Calculated properties

Task: estimate the r²SCAN+rVV10 result for Na$_3$P(0001) covered by CaSe(100).
Answer: work of separation per unit area 0.492 J m⁻², shortest interfacial contact distance 2.75 Å and dipole-induced potential shift at the interface 0.991 eV